When the reaction Mn(N2H4)* + 2 Cl* → Mn vacancy + MnCl2(N2H4)(g) at a top Mn atom (originally bonded to 5 Cl) on MnCl2(10-14) (1.58 nm² cell) is calculated with RPBE//r2SCAN+rVV10 (remark: not checked against measurements), the E_des(etch product) is 0.84 eV.
When P trapped at a vacancy of Hf in HfN (Fm-3m) (P next to 1 N) is calculated with r2SCAN, the lowest of the three local vibrational mode energies of P (host atoms fixed) is 36 meV, the P vibrational energy ħω (middle of three modes, frozen host lattice) is 36 meV and the ħω_max of the three P modes (fixed host) is 57 meV.
We ran r2SCAN+rVV10 on the reaction O-H* + Ga(NMe2)3 → O-Ga(NMe2)2* + HNMe2 (first ligand exchange) on hydroxylated (010) surface of β-Ga2O3 with terminal and bridging OH densities of 5.8 and 5.8 nm⁻², respectively (in-plane supercell area 1.37 nm²) (remark: not checked against measurements) and found that its adsorption energy prior to reaction, negative for binding is -1.96 eV and its E_rxn at the most stable site found (separated products vs. separated reactants) is -2.16 eV.
When an O vacancy with added N (charge +3; spin moment 2 μB; 1.1 Å into the amorphous In3GaZn2O8 from the interface; nearest its centre are N at 0.0 Å, O at 1.2 Å and Al at 1.9 Å) in a stack of amorphous Al2O3 on amorphous In3GaZn2O8 is calculated with PBEsol on HSE06 geometries (remark: atoms' shifts narrowly missed their lab check; one small model of the interface; includes a wider rearrangement of the stack; atoms move off their sites), the defect-induced initial-state O 1s core-level shift for one atom 1.2 Å from the defect center is 3.04 eV, the defect-induced initial-state Al 2p core-level shift for one atom 1.9 Å from the defect center is 1.00 eV, the defect-induced initial-state In 3d core-level shift for one atom 2.7 Å from the defect center is 0.60 eV, the defect-induced O 1s BE shift without final-state effects (one atom 2.9 Å from the defect center, lower signed value of the 2 site types there) is 0.58 eV, the initial-state ΔBE(O 1s) due to the defect (single atom, higher ΔBE of 2 site types 2.9 Å from defect center) is 0.72 eV and the defect-induced initial-state O 1s binding-energy shift for one atom 3.0 Å from the defect center (3rd highest value among 3 site types at that distance) is 0.24 eV.
We ran rev-vdW-DF2 on an ordered monolayer of the carboxylic acid C12H22O2 (R-COOH → RCOO* + ½ H2, R = undec-10-enyl) on unmodified RuAl (110) surface (Γ = 3.19 molecules nm⁻², 2/cell) (remark: this kind of calculation missed its lab check; r2SCAN+rVV10's magnetism here may be an artefact; such tilts were far too large) and found that its mean tilt angle θ of the tails relative to the surface normal is 56.5 degrees.
When an O atom (bonded to 1 Si at 1.69 Å and 2 Al at 1.87 to 1.88 Å; 2.8 Å from the defect's centre; 0.1 Å into the amorphous SiO2 from the interface) at an O vacancy with added 2 H (charge +2; 1.8 Å into the amorphous Al2O3 from the interface) in a stack of amorphous Al2O3 on amorphous SiO2 is calculated with HSE06 (remark: one small model of the interface; includes a wider rearrangement of the stack), the net charge on O from ground-state IAO population analysis is -0.88 e.
We ran r2SCAN+rVV10 on GaInSe2Te in a single α-In2Se3-type layer with bottom-up stacking Se, Ga, Te, In, Se (vs. polar structure (tetrahedral metal below), AbCaB phase with octahedral metals and centred middle anion, lattice relaxed separately) (remark: not checked against measurements; rough, as the gap is nearly or fully closed; the gap closes away from the polar form, so it's sensitive to the k-mesh) and found that its E − E_polar is 213.77 meV per 5-atom cell.
When aqueous In-N scission with H3PO4 as the etching species (In(OH)2(H2O)-NH2 cluster for InN) (alternative path (not the lowest found) with the incoming ligand adding to the metal first, 3 extra explicit waters, 1 M etchant) is calculated with ωB97M-V/SMD//B3LYP-D4 (remark: this method missed its lab check; the metal has fewer neighbors than in many solids, so may react far more easily than its film; the metal may hold too few waters; ωB97M-V's barriers on metals are below measured ones), the overall free-energy barrier ΔG‡ (25 °C, largest climb from the reactants or any earlier minimum) is 61.2 kJ/mol.
When an In atom (bonded to 6 O; 3.29 Å from the defect) at interstitial H (charge -1; as H on metal; nearest metals In at 1.8 Å, In at 2.0 Å, Ga at 2.9 Å, In at 3.1 Å and In at 3.3 Å) in non-crystalline In-Ga oxide of metal composition In:Ga = 3:1 is calculated with r2SCAN (remark: not checked against measurements; a learned potential made the glass; usually not the lowest form at this charge; without the cell's charged background, about 0.2 eV higher per unit of positive charge; with the core hole its sign may differ), the ΔE_B(In 1s, initial state) with respect to the pristine-film In average is 0.07 eV and the initial-state In 1s core-level binding energy shift relative to the same atom in the defect-free structure is -0.06 eV.
When the reaction Si-H* + VO(OiPr)3 → Si-VO(OiPr)2* + iPrOH (ligand exchange on a hydrogen-ended surface) on dimerized Si(100)-(2×1), θ(H) = 1 ML, one H on every dimer atom (in-plane supercell area 1.18 nm²) is calculated with HSE06-D3(BJ)//r2SCAN+rVV10 (remark: not checked against measurements; crowded by its periodic images), the ΔE‡ (from the adsorbed state) is 1.49 eV, the E_TS relative to separated reactants is 0.62 eV, the barrier for the back reaction of the adsorbed products is 0.58 eV and the max(E_j − E_i) over all states i and later states j of the reaction path, including the desorbed state is 1.49 eV.
We ran r2SCAN on a free-standing [001] NW (diameter 0.77 nm) of diplatinum silicide (#139) (18 atoms/cell, cell formula Pt12Si6) (remark: this method missed its lab check on elements' work functions; magnetic here, unlike the bulk, perhaps spuriously) and found that its electron work function is 4.85 eV.
We ran PBEsol ΔSCF on r2SCAN geometries on the N_P-S_P associate in gallium(III) phosphide (charge +1, atom: Ga with 1 N at 2.02 Å, 2 P at 2.37 Å and 1 S at 2.52 Å, 2.0 Å from the defect) (remark: such values missed their lab check, which had only other elements; one k-point can split like atoms by about 0.3 eV) and found that its Ga 2p XPS chemical shift relative to the defect-free host is 0.85 eV.
We ran HISS on the Ti_Si-Va_N associate in beta-trisilicon tetranitride (N site in a shell of 3 Si, mean radius 1.73 Å, charge states -1 and -2 with net moments of 0 μB and 1 μB respectively, the -2 state being metastable) and found that its generalised configuration coordinate offset ΔQ between the -1 and -2 charge states is 1.04 amu^½ Å and its max. atomic displacement, -1/-2 is 0.09 Å.
We ran HSE06 ΔSCF on r2SCAN geometries on an O atom (neighbours Zn at 1.96 Å (which has 4 O), Zn at 1.99 Å (3 O), Zn at 2.05 Å (4 O), In at 2.08 Å (6 O); 2.52 Å from the defect) at an O vacancy with one H 2.1 Å away (charge -1; as H on metal; the missing O was bonded to 2 Ga and 1 Zn; the metals nearest to the vacant site are Ga at 1.4 Å, Ga at 1.4 Å, Zn at 2.1 Å, In at 3.1 Å and Zn at 3.1 Å) in non-crystalline In–Ga–Zn oxide with [In]:[Ga]:[Zn] = 1:1:2 (remark: not checked against measurements; a learned potential made the glass; metals trap two of the electrons, and in HSE06 such forms are almost never as stable as charge +1; without the cell's charged background, about 0.2 eV higher per unit of positive charge) and found that its E_B(O 1s) − ⟨E_B(O 1s, defect-free film)⟩ is -1.03 eV.
When the step HCOOH* → HCO* + OH* on the (111) surface of rhodium precovered with 1.3 (Cp) per nm² (slab cell with a surface area of 1.57 nm²) is calculated with r2SCAN+rVV10//rev-vdW-DF2 (remark: not checked against measurements; the slab's lower magnetic state isn't used), the ΔE of reaction with adsorbates at infinite separation is -0.33 eV.
We ran HISS on F on O's site next to a vacancy of O in alpha-quartz SiO2 (P3221) (net spin 1 μB at charge 0 and 0 μB at charge -1, in a metastable form at charge 0) (remark: it has rearranged away from the named sites; this method missed its lab check) and found that its acceptor ionization energy (0/1−) is 5.09 eV and its (0/1−) acceptor level below the conduction band is 3.88 eV.
When atomic I on mixed-terminated (Al/Sc) Al3Sc(111) pre-dosed with 6.0 I per nm² (slab cell with a surface area of 1.16 nm²) is calculated with rev-vdW-DF2 (remark: this method missed its lab check on clean surfaces), the E_ad (negative = bound) is -2.31 eV and the change in adsorption energy relative to the clean surface (positive = weaker binding) is 0.75 eV.
When a Zn atom (bonded to 4 O; 3.93 Å from the defect) at an O vacancy holding two H (charge +2; as one H on metal and a hydroxyl; the missing O was bonded to 2 Ga and 2 Zn; nearest metals Ga at 1.7 Å, Ga at 2.3 Å, Zn at 2.4 Å, Zn at 2.5 Å and Ga at 3.5 Å) in non-crystalline Ga-Zn oxide of metal composition Ga:Zn = 2:1 is calculated with r2SCAN (remark: such values missed their lab check; a learned potential made the glass), the ⁶⁷Zn quadrupole coupling C_Q (eQV_zz/h) is 20.5 MHz and the EFG tensor asymmetry is 0.61.
We ran HSE06 on r2SCAN geometries on substitutional Ge on the Ga site at the As-core undissociated 60° dislocation in gallium(III) arsenide (#216) (Burgers vector 1/2⟨110⟩, line along ⟨110⟩, glide plane (111), core structure: glide set, with a 5/7 ring and a single period, one defect per 16.0 Å of line) (remark: not checked against measurements) and found that its thermodynamically stable defect charge state at the core, midgap Fermi level is 1 e and its most stable charge state in the bulk with the Fermi level at mid-gap is 1 e.
When SiH2I2(ads) → SiHI2(ads) + H(ads) on Mo3Si(110) (Si termination, I precoverage 5.9 nm⁻²) (slab cell with a surface area of 1.35 nm²) is calculated with optB88-vdW//rev-vdW-DF2 (remark: the same calculation in rev-vdW-DF2 missed its lab check on clean surfaces' barriers; the layer rearranges into a higher form than its reference, and a lower one may exist; any barrier to entering the layer is left out), the E_TS relative to the gas-phase reactant is 0.68 eV.
We ran r2SCAN+rVV10 on the band of the wag of SiH2 bonded to two O (mixed with the Si-O stretch of OH bonded to Si; one mode per cell) at the reacting site after the step O-SiH3* + H2O → O-SiH2(OH)* + H2 (earlier: SiH3(NiPr2) binds at O-H and loses NiPr2 as HNiPr2) on amorphous InGaZnO4 with 6.9 OH per nm² (1.2 nm² cell) (remark: one small patch, and a learned potential made the glass; the product may have lower forms) and found that its relative contribution of the named vibration to the band is 66 %.
We ran HSE06 on the point defect Re_Al in alpha-aluminium oxide (charge +1, spin 3/2, about C3 symmetry, nucleus: O with 4 Al at 1.82 to 1.98 Å, 3.85 Å from the atom with the most spin, mean of 3 alike) and found that its principal component of A(¹⁷O) with the smallest absolute value is -0.79 MHz, its principal component of A(¹⁷O) with the second-largest magnitude is -0.84 MHz, its oxygen-17 hyperfine interaction tensor eigenvalue farthest from zero is -1.79 MHz and its core correction A_1c to the ¹⁷O Fermi-contact hyperfine coupling is 0.11 MHz.
We ran RPBE//rev-vdW-DF2 on Ir(CH2CHCHCH2)(a) → Ir(CH2CHCHCH)(a) + H(a) on the Ir(100) facet and found that its transition-state energy relative to the adsorbed reactant is 0.65 eV.
When the reactant complex of the gas-phase abstraction Rh(EtCp)(CO)2 + Cl → Rh(cyclo[C(CH2CH2)CHCHCHCH])(CO)2 + HCl (multiplicity = 2) is calculated with ωB97M-V//ωB97X-D3(BJ) (remark: not checked against measurements), the enthalpy at 298 K with respect to the infinitely separated reactants is -156.5 kJ/mol.
When HfO2/GaN(0001) interface with a nearby oxygen vacancy (0.8 Å into the amorphous HfO2 from interface 1, the Ga face, (0001), of GaN against HfO2, total charge +1, reaction: H in the O vacancy → the vacancy + H on a nearby anion) is calculated with r2SCAN (remark: one path at one site in one model; the products have a lower arrangement; only H's modes are counted; not checked against measurements), the zero-point energy correction to the forward activation energy, with hydrogen is -0.049 eV, the zero-point correction to the forward migration or reaction barrier for ²H is -0.034 eV, the ZPVE correction to the reverse reaction barrier with H is -0.153 eV, the ΔZPE‡_rev (D) is -0.108 eV, the zero-point energy correction to the reaction energy, with hydrogen is 0.105 eV and the zero-point energy correction to the reaction energy, with deuterium is 0.074 eV.
When the reaction H(g) + CH3* → CH4(g) (abstraction by a radical) at a surface C atom at a step's edge on otherwise H-covered 4H-SiC(0001) with bilayer steps (a neighbouring C bears H, 2.62 nm² cell) is calculated with transition-state theory on ωB97M-V//r2SCAN+rVV10 with a CCSD(T) cluster correction (remark: r2SCAN+rVV10 missed its lab check on barriers), the log10 r (r in s⁻¹ per free site), from the gas phase at 1 Torr and 1100 °C is 1.2, the log10 r (r in s⁻¹ per free site), from the gas phase at 1 Torr and 1350 °C is 1.8 and the log10 r (r in s⁻¹ per free site), from the gas phase at 1 Torr and 1600 °C is 2.3.
When the surface reaction Si2Cl6(a) → SiCl2SiCl3(a) + Cl(a) on the Si termination of NbSi2(10-12) in the presence of 13.7 preadsorbed Si atoms per nm² (slab cell with a surface area of 1.53 nm²) is calculated with harmonic transition-state theory on rev-vdW-DF2 (remark: this method missed its lab check on clean surfaces' barriers; the layer has a lower arrangement that the search missed; may be too fast, as any rise to the separated fragments isn't counted), the log10(k_f/s⁻¹) at 200 °C is 9.7, the log10(k_f/s⁻¹) at 300 °C is 10.1, the log10(k_f/s⁻¹) at 400 °C is 10.4 and the log10 γ at 300 °C, γ = reaction probability per gas-surface collision is -1.9.
When the aqueous cleavage of the Ti-O bond of Ti(OH)2F-OTi(OH)3 (a cluster model of TiO2) by acid hydrolysis with H3O⁺ (3 further explicit waters, etchant at 1 mol/L, hydrolysis) is calculated with r2SCAN-D4/SMD//B3LYP-D4 (remark: this method missed its lab check; includes the metal's uptake of water; the metal may hold too few waters; forms with a further bridge, which can be much lower, were left out), the free energy of the pre-reaction complex with respect to the isolated reactants at 25 °C is -28.5 kJ/mol, the Gibbs free energy of activation for Ti–O bond cleavage at 25 °C relative to the separated reactants is 25.9 kJ/mol and the ΔG of the product complex vs. separated reactants (25 °C) is 14.0 kJ/mol.
When the reaction GeH4(g) + H* → GeH3* + H2(g) (exchange with a surface group; the molecule's Ge atom gives one of its own H atoms to the leaving group, and takes the surface's) at a surface Ge atom on Ge(111) surface covered with adsorbed hydrogen (in-plane supercell area 1.25 nm²) is calculated with HSE06-D3(BJ)//r2SCAN+rVV10 (remark: not checked against measurements), the adsorption energy prior to reaction, negative for binding is -0.22 eV, the ΔE_rxn from the separated reactants to the separated products is -0.53 eV, the product-complex energy relative to the separated reactants (products adsorbed, not yet desorbed) is -0.59 eV and the E_des of the gaseous product is 0.05 eV.
We ran ωB97M-V/SMD//B3LYP-D4 on TS2 of the HF2⁻-mediated Si-Si bond cleavage in water for the silicon model cluster SiF3-SiH2OH (3 further explicit waters, etchant at 1 mol/L, associative path; at this point: Si-F forms and H transfer) and found that its Wiberg bond index (WBI) for the Si-Si bond to the departing group is 0.85, its IAO charge on the central Si atom is 1.66 e, its leaving-silicon IAO charge is 0.71 e and its Wiberg bond index (WBI) for the incipient Si–F bond is 0.15.
We ran RPBE//rev-vdW-DF2 on the reaction Al(CH3)2Cl* → Al(CH3)Cl* + CH3* on Al-terminated Al3Ti(110) precovered with 3.6 CH3CH(CH3)O per nm² (slab cell with a surface area of 1.4 nm²) (remark: the layer rearranges into a higher form than its reference, and a lower one may exist; an adsorbed state may be short-lived; no saddle, and the path may rise further; the reactant is unbound in this method, so this means little) and found that its E_a along the proposed path (from the adsorbed reactant) is 0.84 eV.
We ran DD-PBE0 on HSE06 geometries on the F_i-O_i associate in zincblende Si0.5Ge0.5 (an ordered alloy, charge 0, spin 1/2, about Cs symmetry, nucleus: Si with 4 Ge at 2.39 to 2.40 Å, 5.95 Å from the atom with the most spin) (remark: this charge is never the stable one; sensitive to the k-mesh; the isotropic part lacks core polarization) and found that its ²⁹Si isotropic hyperfine coupling constant is -16.5 MHz and its ²⁹Si anisotropic hyperfine parameter b (with A∥ = a + 2b) is -2.27 MHz.